a-SiO2 (4.1 OH/nm²), C atom (in a molecule with no bond to the surface; bonded to H and 2 C; one of 3 alike) of intact adsorbed pyridine, surface coverage 0.69 nm⁻² by r2SCAN ΔSCF on r2SCAN+rVV10 geometries (remark: not checked against measurements; one small patch, and a learned potential made the glass; the surface is metastable, as it has a lower form) → core-level C 1s binding-energy shift (relative to C bonded to H and 2 C in gaseous pyridine, 1.39 and 1.39 Å from its heavy neighbours) -0.14 eV, initial-state part of the C 1s shift (relative to C bonded to H and 2 C in gaseous pyridine, 1.39 and 1.39 Å from its heavy neighbours) 0.54 eV, final-state (screening) part of the C 1s shift (relative to C bonded to H and 2 C in gaseous pyridine, 1.39 and 1.39 Å from its heavy neighbours) -0.68 eV